Computed values

Q: What does PBEsol give for a (11-20)-oriented surface of U2AsN2 (P-3m1) (slab thickness = 7.6 Å)?
A: The average nearest-neighbor distance is 2.286 Å, the extent of the slab's atomic coordinates along the surface normal is 5.778 Å and the min. internuclear distance is 2.127 Å.

Q: What does PBEsol give for a neutral Ga vacancy (VGa) (site 3 of 3) in Ga7N3As4 (R3) (pure-element reservoirs, 42-atom supercell)?
A: The formation enthalpy is 3.0 eV.

Q: What does PBEsol+DMFT give for MnN (I4/mmm)?
A: The largest paramagnetic-state d-shell local moment at long times is 3.287 μB and the maximum instantaneous local moment of a d shell is 3.539 μB.

Q: What does HSE06 give for a (100)-oriented surface of SnAu9 (C2/m) (slab thickness = 18.6 Å) (remark: doubtful: it includes the strain energy of another functional's geometry)?
A: The surface energy γ is 0.9 J/m².

Q: What does HSE12s give for a (101)-oriented surface of Au4PtY5 (P4/mmm) (slab thickness = 13.9 Å)?
A: The mean density of states in a window of roughly ±0.2 eV centred on E_F is 0.520 states/eV per atom.

Q: What does PBEsol give for a neutral Al interstitial in Ag2Al (P-62m) (27-atom cell)?
A: The mean density of states in a window of roughly ±0.4 eV centred on E_F is 0.251 states/eV per atom.

Q: What does PBEsol+DMFT give for Fe9Se8 (Fm-3m)?
A: The largest paramagnetic-state d-shell local moment at long times is 1.800 μB, the maximum instantaneous local moment of a d shell is 2.353 μB and the quasiparticle mass enhancement is 4.519.

Task: estimate the HSE06 result for a neutral Mg-on-Ru antisite in Mg2RuH6 (Fm-3m) (72-atom cell, from the pure elements) (remark: doubtful: it includes the strain energy of another functional's geometry).
Answer: formation enthalpy 4.5 eV

Q: What does r2SCAN give for Pt4Ni (I4/m)?
A: The formation energy is -0.1 eV atom⁻¹.

Q: What does r2SCAN give for a substitutional Al impurity (AlTi) in alpha-titanium (P63/mmc) (1 of 36 replaced)?
A: The a-axis lattice constant is 2.930 Å, the cell parameter along the c axis is 4.637 Å, the avg. dopant–NN distance (12 neighbors) is 2.876 Å and the relative change in volume per atom is -0.430 %.

Task: estimate the optB88-vdW result for B incorporated on the C sublattice (BC) in CaC2-type yttrium dicarbide (1 of 16 replaced) (remark: doubtful: it includes the strain energy of another functional's geometry).
Answer: ΔE_sub 0.5 eV

Q: What does r2SCAN give for BaAgSi (P63/mmc)?
A: The formation energy is -0.3 eV atom⁻¹.